Calculated properties

With DFT-r2SCAN, we obtain for the Σ11 (113)[1-10] symmetric tilt grain boundary in diamond-cubic Si a d_min(Si-Si) of 2.33 Å.
Calculations on the (113)[1-10] symmetric tilt grain boundary in C11b WSi2 with DFT-r2SCAN yield a closest Si-Si approach of 2.31 Å, a minimum Si-W distance of 2.50 Å and a closest W-W approach of 2.51 Å.
With rev-vdW-DF2, we obtain for C40 VSi2 a nearest-neighbour Si-Si distance of 2.479 Å, a minimum Si-V distance of 2.502 Å and a nearest-neighbour V-V distance of 3.113 Å.
Calculations on CoSi2 (space group Fm-3m) (cubic fluorite phase, [210] tensile loading, zero lateral and shear stresses) with DFT-r2SCAN (remark: past the first instability in r2SCAN) yield a shortest interatomic distance d(Si–Si) at the highest stress for pairs that were neighbours before straining of 2.41 Å, a length of the longest original Si–Si bond at the stress maximum of 3.60 Å, a smallest cobalt–silicon separation at maximum stress between atoms that were neighbours at zero strain of 2.36 Å and a d_max(Co–Si) at peak stress over pairs that are neighbors at zero strain of 2.65 Å.